Crystal	Symmetry	System	Theory	Remark	Result
SrZrO3/SrZr0.25Sn0.75O3 on SrZr0.25Sn0.75O3(001)	-	-	a dielectric-dependent hybrid + spin-orbit coupling	this method failed a lab check: barrier for electrons	barrier height for electrons going from SrZrO$_{3}$ to SrZr$_{0.25}$Sn$_{0.75}$O$_{3}$ -0.656 eV
P4mm PbTiO3(100) on I41/a BaWO4(001)	-	-	r2SCAN+rVV10 with HSE06 band edges	-	barrier height for holes going from PbTiO$_{3}$ to BaWO$_{4}$ 2.43 eV; barrier height for electrons going from BaWO$_{4}$ to PbTiO$_{3}$ -0.929 eV
Li(110)/C-terminated Ti$_{3}$AlC(001)	-	-	r2SCAN+rVV10	-	interfacial work of separation 1.95 J/m2; adhesion energy W$_{ad}$ (capped at twice the metal's surface energy) 1.10 J/m2; equilibrium contact angle 0 deg; vertical distance across the interface 2.05 angstrom
R-3m Pt3Te4(0001) on Fm-3m Co(110)	-	-	r2SCAN+rVV10	-	interfacial work of separation 1.97 J/m2; shortest nearest-neighbour distance across the interface 2.54 angstrom; work function of Pt$_{3}$Te$_{4}$ minus that of Co 0.180 eV
P-3m1 MgBr2(0001) on Fd-3m Si(111), fit 2	-	-	r2SCAN+rVV10	-	shortest nearest-neighbour distance across the interface 3.60 angstrom
vertical CaI$_{2}$/MoS$_{2}$ heterostructure of monolayers	-	-	r2SCAN+rVV10 with HSE06 band edges	-	barrier height for electrons going from MoS$_{2}$ to CaI$_{2}$ 1.73 eV
P213 RhSi(100) on P43212 ZnP2(001)	-	-	r2SCAN+rVV10	this method failed a lab check: work of separation	interfacial work of separation 1.35 J/m2
Fe$_{3}$C(011)/MgAs$_{4}$(100) interface	-	-	r2SCAN+rVV10	-	shortest nearest-neighbour distance across the interface 2.31 angstrom; potential step due to the interface dipole -0.307 eV
Ga$_{2}$SrSi$_{2}$O$_{8}$	Pnma	carriers: electrons	DFT-HSE06	-	effective mass m* of electrons along the axis of smallest mass from the HSE06 hybrid functional 0.46 m_0; HSE06 conduction-band effective mass in the heavy-mass direction 0.48 m_0; assured HSE06 electron DOS effective mass 0.46 m_0; HSE06 Fermi surface complexity factor for electrons 1; assured electron complexity factor (HSE06) 1; smallest HSE06 direct gap between the first and second conduction bands near the band edge 1.76 eV
P63/mmc V2AlC(0001) on R-3m CaUO4(01-12)	-	-	r2SCAN+rVV10	-	shortest nearest-neighbour distance across the interface 1.96 angstrom; potential step due to the interface dipole 0.472 eV
Ag$_{3}$Sn(100)/BAs(111)B interface	-	-	r2SCAN+rVV10	this method failed a lab check: work of separation	interfacial work of separation 1.17 J/m2
TmIn$_{3}$(110)/Hf$_{5}$Te$_{4}$(100) interface	-	-	r2SCAN+rVV10	-	interfacial work of separation 1.15 J/m2; shortest nearest-neighbour distance across the interface 2.80 angstrom; work function of TmIn$_{3}$ minus that of Hf$_{5}$Te$_{4}$ 0.248 eV
Ti3V2Ge3	P63/mcm	(10-10) surface	DFT-r2SCAN	-	workfunction 4.9 eV
TiN(100) on top of hexagonal CdS(10-10)	-	-	r2SCAN+rVV10 with HSE06 band edges	this method failed a lab check: a barrier's change between two metals on one substrate	n-type Schottky barrier height 0.00410 eV; p-type Schottky barrier height 2.19 eV
Au(110) on top of InVO$_{4}$(112)	-	-	r2SCAN+rVV10 with HSE06 band edges	this method failed a lab check: a barrier's change between two metals on one substrate	n-type Schottky barrier height 1.41 eV; p-type Schottky barrier height 3.24 eV
K(110) on top of NaHoS$_{2}$(10-14)	-	-	r2SCAN+rVV10 with HSE06 band edges	this method failed a lab check: a barrier's change between two metals on one substrate; 4f levels left out	n-type Schottky barrier height 0.109 eV; p-type Schottky barrier height 3.00 eV